Simulation summary

compound & system & method & remark & PAW-sphere p spin population of the atom [electrons] \\
\hline
α-alumina & nearest-neighbor Ge$_\text{Al}$–Si$_\text{Al}$ pair, charge +1, spin 1/2, about C1 symmetry, nucleus: O with 3 Al at 1.85 to 1.98 Å and 1 Ge at 1.95 Å, 1.95 Å from the atom with the most spin & HSE06 & this charge is never the stable one & 0.100 \\